Computed values

When the (10-11) surface of CuCrO2 (P63/mmc) (ending in half a plane of Cr over O) is calculated with r2SCAN+U, the outer atoms move out from slab middle (Cr) is -0.35 Å.
When Pb on Bi's site in tetragonal scheelite BiVO4 (I41/a) is calculated with r2SCAN with HSE06 band edges, the transition level above valence band (+1/-1) is 0.92 eV and the transition level below conduction band (+1/-1) is 2.37 eV.
When a H_i center in melilite-type Ba2ZnGe2O7 is calculated with r2SCAN with HSE06 band edges (remark: further charges may be stable), the transition level above valence band (+1/-1) is 3.59 eV and the transition level below conduction band (+1/-1) is 1.45 eV.
When the (011) face of LaY15O24 (lanthanum yttrium oxide) (C2) (outermost layer 2 O, subsurface 4 O and, on the other side, outermost layer 3 O, subsurface 6 O) is calculated with r2SCAN, the mean surface energy is 1.03 J/m², the filled surface states above valence top is 0.51 eV, the empty surface states below conduction bottom is 0.53 eV and the mean tensile surface stress averaged over directions is 0.8 N/m.
When a Cl_Si center in Tb2SiCl2 (P-3m1) (at the chemical potential limit most favorable to the defect) is calculated with r2SCAN+rVV10 with HSE06 band edges (remark: further charges may be stable; Its formation energy is below zero at every Fermi level, so either the crystal takes up this defect in bulk, or a competing phase that would limit it isn't listed), the formation energy with Fermi level at valence band top (charge +3) is -0.90 eV, the formation energy with Fermi level at valence band top (charge +2) is -0.79 eV, the formation energy with Fermi level at valence band top (charge +1) is -0.63 eV and the formation energy with Fermi level at valence band top (charge 0) is -0.45 eV.
We ran r2SCAN+rVV10 with HSE06 band edges on Sb vacancy in ScSbTe3 (Pnma) (in the growth that favours it most) and found that its formation energy with Fermi level at valence band top (charge +1) is 0.94 eV, its formation energy with Fermi level at valence band top (charge -1) is 1.41 eV and its formation energy with Fermi level at valence band top (charge -3) is 2.49 eV.
When a neutral v_S center in La4FeSb2S10 (Pbcm) (8e (0.21, 0.59, 0.6), S-rich environment) is calculated with r2SCAN, the formation energy is 1.90 eV.
We ran r2SCAN on a neutral v_Ga center in Pd-Zr-Ga compound Pd2ZrGa (Fm-3m) (Ga-rich) (remark: Another defect let the crystal relax to a form that is 8 meV per atom lower, so the crystal may be unstable, though in a metal so small a gain may come from the sampling of k-points) and found that its unrelaxed formation energy is 2.34 eV and its change of net moment is 0.0 μB.
We ran r2SCAN+rVV10 with HSE06 band edges on a N_S center in orthorhombic palladium disulfide (Pbca) and found that its unpaired electrons (charge 0) is 1 and its unpaired electrons (charge -1) is 0.00.
When Cl on O's site in Ba3V2O8 (R-3m) (site 6c at 0 0 0.33) is calculated with r2SCAN with HSE06 band edges (remark: further charges may be stable), the unpaired electrons (charge +1) is 0.00 and the unpaired electrons (charge 0) is 1.
We ran r2SCAN with HSE06 band edges on F on O's site in TlCd(NO2)3 (R3) (site 9b at 0.0 0.77 0.29, in equilibrium with the phases into which the crystal would decompose) (remark: further charges may be stable) and found that its formation energy with Fermi level in mid gap is 1.86 eV.
We ran r2SCAN on the (11-20) face of HgCdO2 (mercury cadmium oxide) (R-3m) (outermost layer HgCdO2, subsurface HgCdO2) and found that its surface energy is 0.58 J/m².
When the As_N–F_i pair in wurtzite gallium(III) nitride is calculated with HSE06 (remark: As_N–F_i can rearrange into a lower defect; F_i can rearrange into a lower defect), the binding energy (positive if they attract) (As_N(0) + F_i(-1) → As_N–F_i(-1)) is -0.02 eV.
We ran r2SCAN with HSE06 band edges on a v_N center in spinel silicon nitride and found that its emission width at 300 K (electron capture at charge +2) is 0.70 eV.
When a v_Ag center in CaAgSbTe3 (P21/m) is calculated with HSE06, the transition level above valence band (0/-1) is 0.00 eV and the transition level below conduction band (0/-1) is 1.22 eV.
We ran r2SCAN on B2 CoGa(111) (Pm-3m) (outermost layer Co, subsurface Ga) and found that its work function is 4.15 eV.